Computed values

With DFT-r2SCAN, we obtain for Ca2CuZn5 in Cmcm a states at the Fermi level per eV per atom of its element (Ca 3d) of 0.61, a states at the Fermi level per eV per atom of its element (Cu 3d) of 0.067 and a states at the Fermi level per eV per atom of its element (Zn 3d) of 0.006.
With DFT-r2SCAN, we obtain for LaNi4Sn6 in Fmm2 a states at the Fermi level per eV per atom of its element (La 5d) of 0.56, a states at the Fermi level per eV per atom of its element (La 4f) of 0.11, a states at the Fermi level per eV per atom of its element (Ni 3d) of 0.51, a states at the Fermi level per eV per atom of its element (Sn 5s) of 0.082 and a states at the Fermi level per eV per atom of its element (Sn 5p) of 0.29.
With DFT-r2SCAN, we obtain for La2CuAuAl6 in P4mm, #99 a states at the Fermi level per eV per atom of its element (La 5d) of 0.43, a states at the Fermi level per eV per atom of its element (La 4f) of 0.054, a states at the Fermi level per eV per atom of its element (Cu 3d) of 0.053, a states at the Fermi level per eV per atom of its element (Au 5d) of 0.051 and a states at the Fermi level per eV per atom of its element (Al 3p) of 0.18.
Calculations on Pd2RhSi in Fmmm, #69 with DFT-r2SCAN yield a states at the Fermi level per eV per atom of its element (Pd 4d) of 0.41, a states at the Fermi level per eV per atom of its element (Rh 4d) of 1.08 and a states at the Fermi level per eV per atom of its element (Si 3p) of 0.18.
Calculations on Cu10ZnAl6 in P-31m, #162 with DFT-r2SCAN yield a states at the Fermi level per eV per atom of its element (Cu 3d) of 0.056, a states at the Fermi level per eV per atom of its element (Zn 3d) of 0.008 and a states at the Fermi level per eV per atom of its element (Al 3p) of 0.25.
With DFT-r2SCAN, we obtain for SrRuN3 in P2/m a states at the Fermi level per eV per atom of its element (Sr 4d) of 0.12, a states at the Fermi level per eV per atom of its element (Ru 4d) of 0.74 and a states at the Fermi level per eV per atom of its element (N 2p) of 0.24.
Calculations on LaFe9Si4 in I4/mcm, #140 with DFT-r2SCAN yield a states at the Fermi level per eV per atom of its element (La 5d) of 0.71, a states at the Fermi level per eV per atom of its element (La 4f) of 0.11, a states at the Fermi level per eV per atom of its element (Fe 3d) of 0.67 and a states at the Fermi level per eV per atom of its element (Si 3p) of 0.41.
With DFT-r2SCAN, we obtain for VFe2Rh3 in Cmmm, #65 a states at the Fermi level per eV per atom of its element (V 3d) of 0.96, a states at the Fermi level per eV per atom of its element (Fe 3d) of 0.67 and a states at the Fermi level per eV per atom of its element (Rh 4d) of 0.41.
With DFT-r2SCAN, we obtain for Ni3Al4 in Ia-3d, #230 a states at the Fermi level per eV per atom of its element (Ni 3d) of 0.38 and a states at the Fermi level per eV per atom of its element (Al 3p) of 0.22.
With DFT-r2SCAN, we obtain for NiPt in P-1, #2 a states at the Fermi level per eV per atom of its element (Ni 3d) of 1.00 and a states at the Fermi level per eV per atom of its element (Pt 5d) of 0.62.
With DFT-r2SCAN, we obtain for Sc3Ni8Rh in R3m, #160 a states at the Fermi level per eV per atom of its element (Sc 3d) of 0.48, a states at the Fermi level per eV per atom of its element (Ni 3d) of 0.74 and a states at the Fermi level per eV per atom of its element (Rh 4d) of 1.03.
With DFT-r2SCAN, we obtain for BaAu2In2 in I4/mmm, #139 a states at the Fermi level per eV per atom of its element (Ba 5d) of 0.72, a states at the Fermi level per eV per atom of its element (Au 5d) of 0.13, a states at the Fermi level per eV per atom of its element (In 5s) of 0.058 and a states at the Fermi level per eV per atom of its element (In 5p) of 0.75.